DFT results

ZrVS4 (Pc), Bi substituting for S (site 3 of 4), 1 in 16 / PBEsol / density of states within about 0.4 eV of the Fermi level: 0.457 states/eV per atom / spin polarisation near the Fermi level: 39.97 % / net spin moment of the cell: 6.787 μB / largest spin moment on one atom: 1.569 μB
BaPdAg2 (R-3m) / PET-MAD-S 1.6 (machine-learned potential) (remark: without LO-TO splitting) / highest zone-center phonon: 178 cm-1
MgY2 (Cmcm, #63) / OFR2 / density of states within about 0.2 eV of the Fermi level: 1.153 states/eV per atom
Ti2AlN (P63/mmc, #194), substitutional Ag impurity at the Al site (Ag_Al), 12.5% Ag doping / PBEsol / density of states within about 0.4 eV of the Fermi level: 0.462 states/eV per atom
AuAg4Sn, slab cut parallel to the (010) plane, ca. 9 Å thick, in the ordered crystal's own setting, outermost Sn sites occupied by Sb / HSE06 / computed band gap: 0.00 eV
Ti2Ge (P31m, #157) / r2SCAN / lattice constant a: 6.930 Å / lattice constant c: 3.515 Å
SrLa2SnO6(001) surface (P21/c, #14), 6.0 Å thick / r2SCAN / surface energy: 0.81 J/m2
Sc3PtGa2Al3(10-10) surface (P-62m, #189), 17.3 Å thick / r2SCAN / density of states within about 0.2 eV of the Fermi level: 0.436 states/eV per atom
TaTiNbMo5 (Fmm2, #42) / r2SCAN / density of states within about 0.4 eV of the Fermi level: 0.732 states/eV per atom / energy of mixing from TaNb2Mo5 and TaTi2Mo5 in the I4/mmm structure: -10.51 meV/atom
BaAg2SnTe2SSe (P1) / MACE-MPA-0 (machine-learned potential) / shear modulus (Hill average): 9.16 GPa / Young's modulus (Hill average): 24.11 GPa / highest zone-centre vibration of the computed cell: 295.8 cm⁻¹ / Poisson's ratio (Hill average): 0.316 / longitudinal speed of sound in a polycrystal: 2.474 km/s / transverse speed of sound in a polycrystal: 1.284 km/s
Ca4Sb2N (I4/mmm, #139) / TM (remark: doubtful: it includes the strain energy of another functional's geometry) / formation energy: -1.03 eV/atom
RbCrSe2 (P-3m1, #164) / SevenNet-0 (machine-learned potential) / bulk modulus: 43 GPa
Hf2Ti2SnS10 (C2/m, #12) / rVV10 / computed smallest direct gap: 0.618 eV
Hf3Ti7Ga3Sb3 (P-62m, #189), neutral Hf-on-Ga antisite (Hf_Ga), pure-element reservoirs, 32-atom supercell / r2SCAN+SOC (remark: doubtful: it includes the strain energy of another functional's geometry) / formation energy: 2.55 eV
Zn4SSe2Te (Cm), Cl substituting for S, 1 in 4 / HSE06 / computed widest gap near the Fermi level: 1.978 eV / computed gap between filled and empty levels: 0.000 eV
gray As, two-dimensional structure, 1 layer thick / HSE06+D3(BJ) / computed smallest direct gap: 2.871 eV [experimental value: bulk As (black arsenic, Cmce): band gap = 0.3 eV (direct, bulk)]
ZrMnGe2 (P4/nmm, #129) / r2SCAN (remark: doubtful: the run may have ended in a false, metastable or unconverged electronic or spin state) / density of states within about 0.4 eV of the Fermi level: 0.469 states/eV per atom / spin polarisation near the Fermi level: 0.95 % / largest spin moment on one atom: 2.821 μB
HfZrAg(100) surface (I4mm, #107), 4.8 Å thick / r2SCAN+D3(BJ)-ATM+SOC / density of states within about 0.2 eV of the Fermi level: 1.177 states/eV per atom
Sc2Se3(001) surface (Fddd, #70), 11.4 Å thick / PBEsol / ionization potential: 5.29 eV
BaCo2Si2 (I4/mmm, #139), substitutional Ga impurity at the Si site (Ga_Si), substituted fraction x = 1/10 / HSE06 / substitution energy: 0.70 eV
RuCo4Al5(101) surface (P4/mmm, #123), 11.2 Å thick / PBEsol / work function: 4.18 eV
GaAl2AsSb2 (P3m1, #156), substitutional Sn impurity at the Al site (Sn_Al) (site 1 of 4), substituted fraction x = 1/16 / r2SCAN+rVV10 (remark: doubtful: the moment doesn't fit the electron count, so bands are partly filled on this k-mesh) / computed gap between filled and empty levels: 0.000 eV
TaCu2Al (P4mm, #99), neutral Ta-on-Al antisite (Ta_Al), pure-element reservoirs, 32-atom supercell / LDA (remark: doubtful: it includes the strain energy of another functional's geometry) / formation energy: 0.88 eV
In6PSb5 (C2), (100) surface, 13.6 Å film / r2SCAN / surface energy: 0.44 J/m2
Nb6PtGa (I4/mmm, #139) / SG4 (remark: doubtful: it includes the strain energy of another functional's geometry) / formation energy: -0.26 eV/atom
TaPt3Se8 (P-3m1, #164), neutral Pt-site vacancy (V_Pt) (site 1 of 2), pure-element reservoirs, 36-atom supercell / HSE06+D3(BJ) (remark: doubtful: it includes the strain energy of another functional's geometry) / formation energy: 4.77 eV
Sc6PtSe2 (P-62m), (10-10) surface, 19.4 Å film / HSE06 / work function: 3.30 eV
Mn2IrCo2PtAl2 (P-4m2, #115) / PBEsol+DMFT / largest lasting moment of a d shell in the paramagnet: 3.583 μB / largest instantaneous moment of a d shell: 3.741 μB
InBi(010) surface (Pmmn, #59), 11.3 Å thick / LDA (remark: doubtful) / density of states within about 0.2 eV of the Fermi level: 0.564 states/eV per atom
Au5Ag2(001) surface (C2/c, #15), 3.7 Å thick / PBEsol / surface energy: 1.22 J/m2
Ti3Ru2(110) surface (P4/mmm, #123), 6.5 Å thick / r2SCAN / computed band gap: 0.00 eV
Mn2Fe3Al3 (Immm, #71) / r2SCAN / lowest optical phonon at the zone centre (negative if imaginary): 142.2 cm⁻¹